Simulation summary

H transfer from EtCp* to the Mo(110) surface to form cyclo[C(CH$_{2}$CH$_{2}$)CHCHCHCH]* and H* | harmonic transition-state theory on optB88-vdW//rev-vdW-DF2 (remark: the same calculation in rev-vdW-DF2 missed its lab check on barriers) | log10 k$_{fwd}$ (s⁻¹) at 200 °C: 6.2 | log10 k$_{fwd}$ (s⁻¹) at 300 °C: 7.2 | log10 k$_{fwd}$ (s⁻¹) at 400 °C: 8.0 | log10(k$_{rev}$/s⁻¹) at 300 °C, per site at unit coverages: 3.0
ZrBeSi in P6$_{3}$/mmc, geometry optimized at the r²SCAN level | LAK + Boltzmann transport with a constant mean free path (remark: not checked against measurements) | transverse Lorentz-force magnetoresistance Δρ/ρ (mean over three axes, B × MFP = 100 T nm): 9.8 % | transverse Lorentz-force magnetoresistance Δρ/ρ (mean over three axes, B × MFP = 1000 T nm): 180 % | longitudinal orbital magnetoresistance Δρ/ρ at Bℓ = 100 T nm, averaged over three axes: 6.4 % | longitudinal orbital magnetoresistance Δρ/ρ at Bℓ = 1000 T nm, averaged over three axes: 66 %
a-SiO$_{2}$ (4.1 F/nm²), O atom (in Cl3MoO; bonded to Mo) of reacted MoOCl4 (split into Cl3MoO (on O) and Cl (on Si)), θ = 0.69 nm⁻² | HSE06 ΔSCF on r2SCAN+rVV10 geometries (remark: its lab check passed, but had no case like this; one small patch, and a learned potential made the glass; the surface is metastable, as it has a lower form; other products may be lower) | O 1s XPS binding energy referred to the vacuum level of the surface before adsorption and calibrated to a single measured peak: 538.58 eV | O 1s relative binding energy (substrate line set to zero): -0.22 eV
amorphous In-Zn oxide (In:Zn = 2:1), Zn atom (bonded to 4 O; 3.71 Å from the defect) at interstitial H (charge -1; as a hydroxyl; nearest metals Zn at 2.3 Å, Zn at 2.5 Å, In at 2.7 Å, In at 2.9 Å and In at 2.9 Å) | DFT (r2SCAN) (remark: not checked against measurements; a learned potential made the glass; it may ionize in a larger cell; metals trap two of the electrons, and in HSE06 such forms are almost never as stable as charge +1; includes a lasting rearrangement of the glass; without the cell's charged background, about 0.2 eV higher per unit of positive charge; with the core hole its sign may differ) | initial-state Zn 1s core-level binding energy shift relative to the Zn average in the defect-free film: 0.14 eV | Zn 1s binding energy shift in the initial-state approximation, relative to the same atom without the defect: 0.04 eV
amorphous In-Ga-Zn oxide (In:Ga:Zn = 1:3:6), Ga atom (neighbours O at 1.85, 1.85 and 1.88 Å; nearest metal Zn at 2.79 Å; 1.74 Å from the defect) with the most spin in its sphere at an O vacancy (charge +1; the missing O was bonded to 1 Ga and 2 Zn; nearest metals Zn at 1.7 Å, Ga at 1.7 Å, Zn at 2.3 Å, Zn at 2.6 Å and Ga at 3.3 Å) | LAK on r2SCAN geometries (remark: a learned potential made the glass; this form is never the stable one in HSE06) | spin-up minus spin-down s-electron count in the atomic PAW sphere: 0.080 electrons | p spin population ρ$_{p}$ inside the atom's PAW sphere: 0.102 electrons | d spin density integrated over the atom's PAW sphere: 0.006 electrons
isolated neutral B–Hg atom pair, lowest-energy state found, classical scattering from the repulsive branch, as a function of c.m. collision energy | scalar-relativistic r2SCAN (remark: not checked against measurements) | elastic momentum-transfer cross section Q$_{m}$ at 100 eV: 2.74 Å² | elastic momentum-transfer cross section Q$_{m}$ at 300 eV: 1.60 Å² | elastic momentum-transfer cross section Q$_{m}$ at 1000 eV: 0.773 Å² | elastic momentum-transfer cross section Q$_{m}$ at 3000 eV: 0.349 Å²
the aqueous cleavage of the Si-Cl bond of Si(SiH3)3-Cl (a cluster model of silicon after a halogen's etch) by F⁻, no further explicit waters, etchant at 1 mol/L, direct path with no adduct | r2SCAN-D4/SMD//B3LYP-D4 (remark: this method missed its lab check; with so few waters the separated reactants lie too high, so the etchant seems too reactive) | Gibbs free energy of the reactant complex relative to the separated reactants at 25 °C: 15.0 kJ/mol | ΔG(separated reactants → product complex) at 25 °C: -106.8 kJ/mol
layered hexagonal (held flat) AlN with La on 8.33% of the cation sites, stress-free, one quasi-random Al44La4N48 cell | r2SCAN+rVV10 | CN_eff(Al): 4.3 | average bond length of Al: 1.946 Å | CN_eff(La): 4.9 | average bond length of La: 2.323 Å | CN_eff(N): 4.0 | average bond length of N: 1.949 Å
SiMe3(OMe) adsorbed on hydroxylated monoclinic HfO2(-111), with 2.3 terminal OH and 2.3 bridging OH per nm², coverage 0.76 per nm², reacted: split into SiC3H9 (on O) and CH3O (on Hf), 1 Si-O bond opened | rev-vdW-DF2//r2SCAN+rVV10 (remark: not checked against measurements; other products may be lower) | energy of reactive adsorption from the gas phase, negative for exothermic adsorption: -1.23 eV
free-standing (001) slab of tetragonal (P42/nmc) ZrO$_{2}$ with 6 cation layers, indexed with a = 3.6 Å, b = 3.6 Å, c = 5.2 Å, 1 × (O → NH) per 26 Å² on each surface | r2SCAN+rVV10 (remark: not checked against measurements) | mean cation–anion bond length in cation layer 1 (numbered from the surface, average of the two faces): 2.081 Å | mean cation–anion bond length in cation layer 2 (numbered from the surface, average of the two faces): 2.128 Å | mean cation–anion bond length in cation layer 3 (numbered from the surface, average of the two faces): 2.142 Å
amorphous Si$_{3}$N$_{4}$ with 4.3 NH$_{2}$ and 4.3 NH per 100 Å² of surface, reaction C5HF6O2* + H* → Hhfac at a full inhibitor layer of hexafluoroacetylacetone (enol) (bound by Hhfac + NH2* → C5HO2F6* + NH3; 1.7 per nm²), surface cell area 1.16 nm² | ωB97M-V//r2SCAN+rVV10 (remark: r2SCAN+rVV10 missed its lab check on layers' densities and losses; its edge-sharing tetrahedra may be unusually reactive; one patch of a glass that a learned potential made; the slab has a lower form) | barrier height: 3.95 eV | reaction energy to the adsorbed products: 3.51 eV | ΔE$_{r}$ (gaseous product desorbed): 4.38 eV | desorption energy of the gaseous by-product: 0.87 eV
electron-induced dipolar dissociation of gaseous SbO$_{2}$F into F⁻ and SbO$_{2}$⁺ | B2GP-PLYP-D3(BJ)//ωB97X-D3(BJ) (remark: not checked against measurements; a ground state's spin is unsure) | thermochemical onset at 0 K: 10.65 eV
bare Ru(0001) slab, reaction Ru(dmbd)(CO)3 → Ru(dmbd)(CO)3* (between the inhibitors; Ru(dmbd)(CO)3 = tricarbonyl(2,3-dimethylbutadiene)ruthenium) at a full inhibitor layer of aniline (bound by aniline → C6H6N* + ½ H2; 1.9 per nm²), surface cell area 1.57 nm² | optB88-vdW//r2SCAN+rVV10 (remark: not checked against measurements; other bonds change too) | ΔE$_{rxn}$ (separated reactants → adsorbed products): -3.10 eV
H$_{2}$O/W$_{2}$N(001) (clean surface, tetragonal β-Mo$_{2}$N-type phase), 0.68 intact molecules per nm² | r2SCAN+rVV10 (remark: the surface is metastable, as it has a lower form) | shortest interfacial O-W bond, adsorbate O to substrate W: 2.24 Å | largest change in O–H bond distance upon adsorption: 0.010 Å
gaseous ZrOBr, name: bromooxozirconium | binary-encounter-Bethe (BEB) theory on Hartree-Fock orbitals with an ωB97M-V threshold (remark: not checked against measurements; Hartree-Fock's electronic state may differ from DFT's) | rate coefficient for ionization by electron impact (Maxwell–Boltzmann distribution, k_BT_e = 2 eV): 7e-16 m³/s | rate coefficient for ionization by electron impact (Maxwell–Boltzmann distribution, k_BT_e = 3 eV): 4e-15 m³/s | rate coefficient for ionization by electron impact (Maxwell–Boltzmann distribution, k_BT_e = 5 eV): 2e-14 m³/s | rate coefficient for ionization by electron impact (Maxwell–Boltzmann distribution, k_BT_e = 10 eV): 8.7e-14 m³/s
Ni(cyclo[C(CHCH3)CHCHCHCH]) adsorbed on Ni(111) | rev-vdW-DF2 | nearest-neighbor distance from adsorbate Ni to surface Ni: 2.23 Å | nearest-neighbour C_ads–Ni_surf distance: 1.99 Å | nickel–carbon bond length in the adsorbate: 1.92 Å | longest carbon-carbon bond length in the adsorbate: 1.52 Å